DFT results

formula, case, theory, remark, static permittivity along a
rock-salt MgO with 4 Ba for Mg in 16 formula units, "one quasi-random cell, stress-free, space group P1, pseudocubic axes a ≤ b ≤ c, single domain at 0 K and fixed strain", r2SCAN+rVV10 with PBEsol's Born charges and ε∞, "this method missed its lab check; the rock-salt cell is probably only metastable; the rock-salt cell is partly reconstructed; r2SCAN+rVV10 misses the rise in permittivity seen in real (Be,Mg)O films", 14.7